formula & space group & system & functional & net spin on all the C atoms [electrons] & net spin on all the Re atoms [electrons] & net spin on all the Si atoms [electrons] \\
\hline
4H-silicon carbide & P6$_3$mc & Si-site Re, 4H polytype, silicon k site, +2 charge state, spin-1/2, approximate point group C1 & r2SCAN on HSE06 geometries & 0.13 & 0.68 & 0.19 \\